| crystal | case | functional | remark | work function difference (coated minus uncoated) [eV] |
|---|---|---|---|---|
| adsorbate-free Al(111) surface | ordered monolayer of the thiol C2H6S (R-SH → RS* + ½ H2, R = ethyl), surface density 4.15 molecules per nm², 2 in each cell | rev-vdW-DF2 | this kind of calculation missed its lab check; such changes were mostly too negative; a thicker slab binds a little more weakly | -0.94 |